Zr2GeTe [P63/mmc] by r2SCAN -> calculated electronic band gap 0.00 eV
scheelite SrWO4 [I41/a], (001) surface by r²SCAN+rVV10 -> semilocal electron affinity χ = E_vac − EC 2.66 eV, semilocal ionisation potential IP = E_vac − EV 7.59 eV
HfFeSi2 [Immm] by r2SCAN -> incompressibility 151 GPa
rutile WO2 [P42/mnm] by r2SCAN -> crystallographic density Dx 10.87 g/cm^3, energy relative to competing phases 88 meV/atom, DOS at the Fermi level 0.26 per eV per atom; vs measured: WO2 (P21/c): density = 11.05 g/cm³
Mn6Ga29 [P-1], (01-1) surface by r2SCAN (remark: on the first side of (01−1), O next to Mn, H to Ga and Mn) -> H2O dissociation barrier relative to the adsorbed molecule at the r2SCAN level 0.87 eV, kinetic barrier to dissociative adsorption of H2O gas with the r2SCAN meta-GGA 0.41 eV, ETS for H2O dissociation in r2SCAN 0.413 eV
Ni8Ge [I4/mmm] by r2SCAN -> magnetization M 0.46 μB/atom
ordered Ge0.5Si0.5S2 [I222] by r2SCAN -> effective mass of electrons 2.71 mₑ
SrLaO2(O2) [Amm2] by r²SCAN+rVV10 -> magnetization M 0.00 μB/atom
CuGa2AsTe2 [I-4m2] by r²SCAN+rVV10 -> enthalpy of formation -0.34 eV per atom
SiSe (silicon monoselenide) [Pnma] by r²SCAN+D4 -> exfoliation energy E_exf (dispersion term omitted) 14.29 meV Å⁻²
Cu6GaO8 [Fm-3m] by r²SCANh -> enthalpy of formation -0.90 eV per atom
β-germanium(IV) sulfide, Al dopant on a Ge site by r²SCAN+rVV10, against HSE06's band edges -> EA − EV 0.94 eV, depth ΔE of the deepest defect level from the closer of Ec and Ev 0.94 eV, photon energy ħω_max at the maximum of the defect emission band 2.15 eV, defect capture barrier Eb (classical) 3.03 eV
ZnAuB4C16N16 [C2/m] by r²SCAN+rVV10 -> enthalpy of formation 0.33 eV per atom
NiIr2 [Immm] by r2SCAN -> magnetization M 0.00 μB/atom
GdBO3 [C2/c], (010) surface by r2SCAN -> ionisation energy 6.24 eV
Mg3Au2Ga3 [Cmcm] by r2SCAN -> calculated electronic band gap 0.00 eV
Mn6Fe7(10-11) slab [R-3m] by r2SCAN -> surface formation energy 2.15 J/m^2
CaRh [Pm-3m] by r2SCAN -> calculated electronic band gap 0.00 eV
zircon-type ErAsO4 by DD-r²SCANH (remark: 4f levels left out) -> calculated electronic band gap 7.70 eV
CoSb2O6 (cobalt antimonate) [P-31m] by r²SCAN+U -> enthalpy of formation -1.55 eV per atom
Ga15SbN16 [Im-3m] by r²SCANh -> crystallographic density Dx 7.45 g/cm^3, energy relative to competing phases 570 meV/atom
calcite-type FeBO3 [R-3c] by r²SCAN+U+rVV10 -> magnetization M 0.00 μB/atom
CrNi27Si26 [Pm-3m] by PBEsol (remark: the magnetic order is undecided) -> max. atomic moment 1.76 μ_B, magnetization 0.05 T, abs(P(EF)) 19 %
ZnZrN2(1 1 0) slab [Pna21] by r2SCAN -> surface formation energy 1.52 J/m^2